Computed values

Crystal & Symmetry & System & Theory & Result \\
\hline
2H-WSe2 & - & tungsten divacancy, 2H polytype, experimental lattice constants, charge state 0 & DFT-r2SCAN & Bader charge of Se (mean over 2 atoms 3.5 Å from the defect's centre) -0.50 e; Bader charge of Se (mean over 2 atoms 3.8 Å from the defect's centre) -0.51 e; Bader charge of Se (one atom 3.9 Å from the defect's centre) -0.49 e; Bader charge of W (one atom 4.0 Å from the defect's centre) 1.14 e; Bader charge of Se (one atom 4.2 Å from the defect's centre) -0.39 e; Bader charge of W (mean over 2 atoms 4.8 Å from the defect's centre) 1.17 e \\
monoclinic HfO2 & - & Se at the O position, charge +2, on the O site with 3 Hf at 2.04 to 2.14 Å, atom: Se with 2 O at 1.92 to 2.34 Å and 8 Hf at 2.53 to 3.47 Å, part of the defect & DFT-r2SCAN & Bader charge of Se (ground state) -0.10 e \\
WSi2 & I4/mmm & Se_Si at the (110) stacking fault, fault vector 1/4[1-11] & DFT-r2SCAN & Bader charge of Se (on the site nearest the fault plane) -0.68 e; distance from Se to its nearest atom (on the site nearest the fault plane) 2.599 Å; Bader charge of Se (far from the fault) -0.67 e; distance from Se to its nearest atom (far from the fault) 2.609 Å; relaxation volume (far from the fault) 4.8 Å³ \\
Co & P63/mmc & (0001) cleavage through a layer of substitutional Se on Co sites, 1 Se per 4 primitive in-plane unit cells (planar density 4.78 × 10¹⁴ cm⁻²), electrically neutral cell, fracture plane between layers 1.98 Å apart, Se inside the crystal before fracture & DFT-PBEsol & Bader charge of Se -0.36 e; shortest Se-Co distance 2.457 Å; magnetic moment of Se 0.01 μB; expansion normal to the sheet 0.10 Å \\